Within rev-vdW-DF2, CH3C(N)NC adsorbed on Al/Ru-terminated RuAl(110) is found to have a longest C-H bond length within the adsorbate of 1.10 Å.
Within r²SCAN+rVV10, a surface O atom (bonded to 2 H and 2 La; donating 2 H bonds to O; 0.3 Å above the adsorbate-free surface's top heavy atom) beside intact adsorbed hexafluoroacetylacetone (enol) on hydroxylated hexagonal La2O3(0001) surface at a coverage of 10.0 OH nm⁻² (areal coverage of 0.83 per square nanometer) (remark: one of several forms of this termination; the surface is metastable, as it has a lower form; a bond of the surface opens) is found to have a shortest bond length O-H of 0.97 Å, a longest bond length O-H of 1.00 Å, a shortest bond length O-La of 2.57 Å, a longest bond length O-La of 3.05 Å and a shortest hydrogen-bond length from H to its acceptor (donated to O) of 1.66 Å.
Within RPBE//rev-vdW-DF2, the reaction Co(EtCp)2(g) + 4 chd(g) → Co(s) + 19/3 C6H6(g) + 6 H2(g) (chd: 1,3-cyclohexadiene) (remark: this method missed its lab check, putting depositions too far uphill) is found to have an electronic reaction energy of -1.28 eV, a reaction free energy with each gas at 1 bar (200 °C) of -6.60 eV, a reaction free energy with each gas at 1 bar (300 °C) of -7.44 eV and a reaction free energy with each gas at 1 bar (400 °C) of -8.31 eV.
Within harmonic transition-state theory on rev-vdW-DF2, the reaction H2O* → OH* + H* on Rh(111) precovered with 1.3 hfac per nm² (1.57 nm² cell, hfac: hexafluoroacetylacetonate) (remark: this method missed its lab check on clean surfaces' barriers; any barrier to entering the layer is left out) is found to have a log10 of the reaction probability per collision from the gas (300 °C, if the layer doesn't block it) of -3.9.
Within HSE06, the vacancy-sodium pair (V_Mg–Na_Mg) in MgO (magnesia) (charge 0, spin 3/2, about Cs symmetry, nucleus: O with 6 Mg at 2.09 to 2.16 Å, 2.77 Å from the atom with the most spin) is found to have a net p spin on the atom (in its PAW sphere) of 0.067 electrons.
Cd-substituted wurtzite ZnS (33.3% cation-site substitution) (zero stress, one Zn32Cd16S48 special quasirandom structure (SQS)) was studied in PBEsol (remark: not checked against measurements), where its longitudinal sound speed along c at open circuit equals 5.33 km/s.
the cleavage by aqueous HF of the Hf–N bond in a Hf(OH)3-NHHf(OH)3 cluster modeling the oxidized surface of hafnium nitride (pathway with the entering group first bound to the metal, at 1 M etchant with 3 more explicit waters) was studied in ωB97M-V/SMD//B3LYP-D4 (remark: this method missed its lab check; the metal has fewer neighbors than in many solids, so may react far more easily than its film; the metal may hold too few waters; ωB97M-V's barriers on metals are below measured ones; forms with a further bridge, which can be much lower, were left out), where its Gibbs energy barrier at 25 °C (largest rise from the reactants or any minimum reached first) equals 65.4 kJ/mol and its log10 of the Eyring rate per bond in s⁻¹ (25 °C, 1 mol/L of etchant) equals 1.3.
solid Sr(diglyme)(C2H12B2N)2 (C2H12B2N has SMILES [BH3-][N+]([BH3-])(C)C) (molecular crystal, space group No. 62, 4 formula units per primitive cell, putative structure isotypic with the Ca analogue) was studied in PBE0-D4//rev-vdW-DF2 (remark: the same calculation in rev-vdW-DF2 missed its lab check on differences between like compounds), where its static sublimation energy (no vibrations) equals 128.1 kJ/mol, its sublimation enthalpy at 298 K (estimated as the static energy minus 2RT) equals 123.1 kJ/mol and its D4 dispersion part of the static sublimation energy equals 106.9 kJ/mol.